{"formula": "L12 CrPd3", "case": "+6.75% [110]/[001] shear strain", "xc": "r2SCAN", "remark": "not the ground state", "calculated band gap [eV]": 0.0}
{"formula": "MgSbSeSI", "sg": "C2/m", "xc": "HSE06", "calculated band gap [eV]": 1.9}
{"formula": "BaLaPd2Sb2", "sg": "P-3m1", "xc": "r2SCAN", "formation energy [eV/atom]": -1.2}
{"formula": "CuO", "sg": "P4_2/mmc", "xc": "PBEsol+DMFT", "calculated band gap [eV]": 2.5}
{"formula": "CsRbHgTe", "sg": "F-43m", "xc": "WC", "volume [Å³/atom]": 40}
{"formula": "Ta3NbC2", "sg": "Pm", "xc": "LDA", "remark": "doubtful: it includes the strain energy of another functional's geometry", "formation energy [eV/atom]": -0.6}
{"formula": "SrPb2Bi", "sg": "P4/mmm", "case": "(110) plane strained biaxially by +0.8%", "xc": "PET-OMat-S (machine-learned potential)", "remark": "without LO-TO splitting", "highest zone-center phonon frequency [cm-1]": 113}
{"formula": "Cs2TlCl3", "sg": "Immm", "case": "(001) plane strained biaxially by +1.5%", "xc": "r2SCAN", "volume [Å³/atom]": 40}
{"formula": "Al5N2AsSb2", "sg": "Cm", "xc": "PBEsol", "density of states within about 0.2 eV of the Fermi level [states/eV per atom]": 0.154, "shear modulus (Hill average) [GPa]": 39.64, "Young's modulus (Hill average) [GPa]": 102.6, "Poisson's ratio (Hill average)": 0.294, "longitudinal speed of sound in a polycrystal [km/s]": 5.596, "transverse speed of sound in a polycrystal [km/s]": 3.021}
{"formula": "VGeSb", "sg": "I4mm", "xc": "GW (G₀W₀@PBEsol)", "density of states within about 0.2 eV of the Fermi level [states/eV per atom]": 0.601, "mean Fermi velocity [10⁵ m/s]": 4.257}
{"formula": "V2W2O11", "sg": "R-3m", "case": "at the lattice parameters of Ta2W2O11", "xc": "HSE06+D3", "calculated smallest direct gap [eV]": 1.724}
{"formula": "Ta5WN6", "sg": "P-6", "xc": "HSE06", "density of states within about 0.4 eV of the Fermi level [states/eV per atom]": 0.220}
{"formula": "Zr2TiVAs2", "sg": "Immm", "xc": "r2SCAN+D3(BJ)-ATM", "remark": "doubtful", "energy of mixing from ZrTiAs and ZrVAs in the I4/mmm structure [meV/atom]": -18.13}
{"formula": "AuGaTe2", "sg": "P1", "xc": "PET-MAD-S 1.6 (machine-learned potential)", "bulk modulus [GPa]": 18}
{"formula": "PrMn2SiGe", "sg": "Cmcm", "xc": "PBEsol+DMFT", "largest lasting moment of a d shell in the paramagnet [μB]": 2.020, "largest instantaneous moment of a d shell [μB]": 2.674}
{"formula": "HfNi2Cu", "sg": "I4/mmm", "xc": "MACE-MPA-0 (machine-learned potential)", "shear modulus (Hill average) [GPa]": 69.86, "Young's modulus (Hill average) [GPa]": 183.8, "elastic constant C11 [GPa]": 226.5, "elastic constant C12 [GPa]": 117.4, "elastic constant C13 [GPa]": 142.4, "elastic constant C33 [GPa]": 239.9}